| Crystal | Space group | System | Theory | Remark | Result |
|---|---|---|---|---|---|
| atomic H adsorbed on hydroxylated anatase TiO2(001), with 4.7 terminal OH per nm² | - | 0.78 adsorbates per nm² | r2SCAN+rVV10 | a self-trapped state could be lower; the gap nearly closes, so it's sensitive to the cell and method; the real surface's reconstruction is left out | shortest H_ads–O_surf bond distance 0.98 Å |
| rock-salt magnesium oxide | - | iron in an interstitial position, q = +1, 3 unpaired spins, without phonon-carrier scattering | HSE06 (partly with r2SCAN force constants) + T-matrix and Boltzmann transport | the same calculation in r2SCAN missed its lab check on dopants that give free carriers; the defect's scattering is probably a little low; leaves out scattering by the defect's spin or reorientation; rough, as an atom is too loosely held to be harmonic | defect density required to reduce the lattice thermal conductivity by 10% at 300 K 1.3e+19 per cm³; defect density required to reduce the lattice thermal conductivity by 50% at 300 K 1.4e+20 per cm³ |
| EtI adsorbed on Ru(0001), with a quarter layer of O in hcp hollows (2×2) | - | undissociated, 0.99 molecules/nm² | rev-vdW-DF2 | - | shortest I_ads–Ru_surf bond distance 2.72 Å |
| 4H-silicon carbide | - | titanium in an interstitial position, 4H polytype, charge 0, spin 1, about Cs symmetry, nucleus: C with 4 Si at 1.80 to 1.97 Å and 1 Ti at 2.14 Å, 2.14 Å from the atom with the most spin, mean of 2 alike | HSE06 | the ground state is unsure | smallest-magnitude principal component of the carbon-13 HFC tensor -2.36 MHz; middle principal component of the carbon-13 HFC tensor (ordered by magnitude) -2.85 MHz; ¹³C hyperfine principal value Azz (largest in magnitude) 4.35 MHz; core contribution to A_iso(¹³C) -3.06 MHz |
| bare Co(0001) | - | bis(dimethylamino)dimethylsilane adsorbed, 0.84 nm² cell | optB88-vdW//r2SCAN+rVV10 | not checked against measurements; crowded by its periodic images | adsorption energy for molecular (undissociated) adsorption, negative if favourable -1.23 eV |
| β-silicon nitride | P6₃/m | silicon vacancy, charge -4, atom: N with 2 Si at 1.58 to 1.59 Å, 1.6 Å from the defect | r2SCAN ΔSCF | such values missed their lab check | N 1s XPS chemical shift vs. the equivalent site in the defect-free crystal -4.71 eV; N 1s core-level shift with respect to the site-averaged pristine bulk value -5.01 eV; initial-state contribution to the N 1s core-level shift relative to the same site in the perfect crystal -4.60 eV; final-state relaxation contribution to the N 1s BE shift from the perfect-lattice value at the same site -0.11 eV |
| gaseous SiF3(OSiMe3)⁺ | - | doublet, cation of: trifluoro(trimethylsiloxy)silane | ωB97X-D3(BJ) | - | Hirshfeld charge at the Si center 0.70 e; lowest net atomic charge on F from Hirshfeld population analysis -0.17 e; max. Hirshfeld charge on one F atom -0.15 e; Hirshfeld charge on the trimethylsiloxo ligand 0.77 e; Hirshfeld spin population on the central Si atom 0.00; Hirshfeld Nα − Nβ for each F atom 0.00 |
| wurtzite GaN with Zn on 12.5% of the cation sites and compensating vacancies on 4.17% of the N sites | - | stress-free, one quasi-random Ga42Zn6N46 cell, single domain | r²SCAN | not checked against measurements | stiffness matrix element C11 310 GPa; stiffness matrix element C12 119 GPa; stiffness matrix element C13 89 GPa; stiffness matrix element C33 343 GPa; stiffness matrix element C44 81 GPa |